compound  space group  case  functional  remark  result
aqueous conversion of [MoO(HO2)(O2)2(H2O)]⁻ (roughly pentagonal bipyramidal, singlet, ligand bound by 5 O, protonated at O) to [MoO(H2O2)(O2)2(OH)]⁻ (pentagonal bipyramidal, singlet, ligand bound by 4 O and 1 OH, protonated at O and coordinated O)  -  balanced by liquid water; ligand, in any protonation state: peroxide  LC-ωPBE-D3(BJ)/SMD//B3LYP-D4 with no outer waters  not checked against measurements  standard ΔG at 25 °C 3.8 kJ mol⁻¹
single Cu adatom on Ge(100)-(2×1):H (1 H per Ge dimer atom)  -  -  transition-state theory on HSE06//r²SCAN+rVV10 with r²SCAN+rVV10's prefactor  the same calculation in r2SCAN+rVV10 missed its lab check on barriers; the adatom is metastable, as it's lower once it enters or rearranges the surface  site-to-site jump frequency per path along the second-easiest direction at 25 °C 4.1e+08 s⁻¹; site-to-site jump frequency per path along the second-easiest direction at 100 °C 2.2e+09 s⁻¹; site-to-site jump frequency per path along the second-easiest direction at 250 °C 1.5e+10 s⁻¹; site-to-site jump frequency per path along the second-easiest direction at 400 °C 4.4e+10 s⁻¹
amorphous HfO2 with 6.7 OH per nm²  -  reaction [C2H3O2]* + Hf(MeCp)2Me(OMe) → Me* + [C2H3O2]Hf(MeCp)2(OMe)* (Hf(MeCp)2Me(OMe) = methoxo(methyl)bis(methylcyclopentadienyl)hafnium) at a full inhibitor layer of acetic acid (bound by AcOH + OH* → C2H3O2* + H2O; 6.7 per nm²), 1.19 nm² cell, gas at 10 Pa  transition-state theory on HSE06-D3(BJ)//r²SCAN+rVV10  not checked against measurements; one patch of a glass that a learned potential made; other bonds change too; with estimated vibrations  Arrhenius activation energy E_a with the adsorbed state as initial state, T = 250 °C 2.02 eV; lg(k/s⁻¹) for the reaction starting from the adsorbed state, 250 °C -8.6; log10(k_rev/s⁻¹) at 250 °C 10.8; log10 of the forward rate per site in s⁻¹ at 250 °C, ignoring the reverse reaction -15.4
elementary step *SiH2Cl → *SiH2 + *Cl on the Ni/Si-terminated (010) facet of NiSi in the cell setting with b < a < c  -  -  r²SCAN+rVV10//rev-vdW-DF2  the same calculation in rev-vdW-DF2 missed its lab check  intrinsic activation energy of the surface step, from the adsorbed reactant 0.01 eV
CCCC on the Si-terminated (111) surface of C54-phase TiSi2  -  -  r²SCAN+rVV10//rev-vdW-DF2  the same calculation in rev-vdW-DF2 missed its lab check; the surface itself rearranges  formation energy (reference species: CH4(g), H2(g)) 7.96 eV
cubic scandium trialuminide  Pm-3m  unsupported 1.84-nm-thick nanosheet with (100) faces, made, 9 atomic layers, both faces Al-terminated, 300 K, current along [010]  PBEsol on rescaled r²SCAN geometries  not checked against measurements  ballistic electrical conductance per unit width with a rigid -0.2 eV shift of the Fermi level 13.6 G₀/nm; ballistic electrical conductance per unit width with a rigid -0.1 eV shift of the Fermi level 12.8 G₀/nm; ballistic electrical conductance per unit width with a rigid +0.1 eV shift of the Fermi level 10.7 G₀/nm; ballistic electrical conductance per unit width with a rigid +0.2 eV shift of the Fermi level 11.0 G₀/nm
CsCl-type MgAu  -  -  r²SCAN + Boltzmann transport with electron-phonon scattering  this method missed its lab check  intrinsic (phonon-limited) resistivity ρ at 295 K 5.74 uOhm cm; EMFP at 295 K (ρλ product / phonon-limited resistivity) 15.3 nm
free-standing θ-Al2O3(001) slab (C2/m) with 5 cation layers  -  indexed on a 11.8 × 2.9 × 5.6 Å cell, bare  PBEsol on r²SCAN+rVV10 geometries  not checked against measurements  surface energy γ (mean of both faces) 2.0 J/m^2; energy relative to the bulk α (corundum, R-3c) phase 527.5 meV per cation; energy of the crystal that it was cut from relative to the bulk α (corundum, R-3c) phase 94.7 meV per cation; absolute electrostatic potential energy difference between the vacuum regions on either side of the slab 0.32 eV